Simulation summary

[GGA-PBEsol] tetragonal (P42/nmc) ZrO2 with Sc on 6.25% of the cation sites and W on 3.12% of the cation sites, stress-free, one quasi-random Zr29Sc2WO64 cell (remark: not checked against measurements): pseudocubic lattice parameter, shortest axis = 5.067 Å, intermediate edge length of the pseudocubic cell = 5.067 Å, max(a_pc, b_pc, c_pc) = 5.170 Å
[r2SCAN+rVV10] antipolar Pbca phase of Hf₀.₅Zr₀.₅O₂ with Sc and Mo substituted on 12.5% and 6.25% of the cation sites, respectively, zero external stress, random alloy modelled by one Hf₁₃Zr₁₃Sc₄Mo₂O₆₄ SQS (remark: not checked against measurements): pseudocubic lattice parameter, shortest axis = 4.997 Å, intermediate edge length of the pseudocubic cell = 5.052 Å, max(a_pc, b_pc, c_pc) = 5.225 Å
[r²SCAN] ZrO₂:Al,Cl (P21/c monoclinic) with 3.12% cation-site Al and 1.56% anion-site Cl, zero external stress, random alloy modelled by one Zr₃₁AlO₆₃Cl SQS (remark: not checked against measurements): pseudocubic lattice parameter, shortest axis = 5.163 Å, intermediate edge length of the pseudocubic cell = 5.205 Å, max(a_pc, b_pc, c_pc) = 5.367 Å
[LDA] antipolar orthorhombic (Pbca) HfO2 with Sc on 6.25% of the cation sites and compensating vacancies on 1.56% of the O sites, clamped to the polar phase's (001) plane at +3% biaxial strain, in its own lowest orientation, one quasi-random Hf30Sc2O63 cell (remark: not checked against measurements): pseudocubic lattice parameter, shortest axis = 4.832 Å, intermediate edge length of the pseudocubic cell = 5.126 Å, max(a_pc, b_pc, c_pc) = 5.329 Å
[HSE] monoclinic (P21/c) Hf0.5Zr0.5O2 with Sr on 3.12% of the cation sites and W on 3.12% of the cation sites, stress-free, one quasi-random Hf15Zr15SrWO64 cell (remark: not checked against measurements): pseudocubic lattice parameter, shortest axis = 5.154 Å, intermediate edge length of the pseudocubic cell = 5.194 Å, max(a_pc, b_pc, c_pc) = 5.324 Å
[r²SCAN] La/Ta co-substituted Pca2₁ ZrO₂ (La on 6.25% of cation sites, Ta on 6.25% of cation sites), epitaxially strained to the (001) plane of the polar phase at -2% biaxial strain, in its own lowest-energy orientation, single Zr₂₈La₂Ta₂O₆₄ SQS (remark: not checked against measurements): pseudocubic lattice parameter, shortest axis = 5.005 Å, intermediate edge length of the pseudocubic cell = 5.202 Å, max(a_pc, b_pc, c_pc) = 5.329 Å
[r²SCAN] monoclinic (P21/c) Hf₀.₅Zr₀.₅O₂ with Se on 1.56% of the anion sites, zero external stress, random alloy modelled by one Hf₁₆Zr₁₆O₆₃Se SQS (remark: not checked against measurements): pseudocubic lattice parameter, shortest axis = 5.145 Å, intermediate edge length of the pseudocubic cell = 5.248 Å, max(a_pc, b_pc, c_pc) = 5.282 Å
[r2SCAN+rVV10] antipolar Pbca phase of Hf₀.₅Zr₀.₅O₂ with Sr substituted on 6.25% of the cation sites and 3.12% of the O sites vacant for charge compensation, epitaxially strained to the (111) plane of the polar phase at 0% biaxial strain, in its own lowest-energy orientation, single Hf₁₅Zr₁₅Sr₂O₆₂ SQS (remark: not checked against measurements): pseudocubic lattice parameter, shortest axis = 5.024 Å, intermediate edge length of the pseudocubic cell = 5.117 Å, max(a_pc, b_pc, c_pc) = 5.272 Å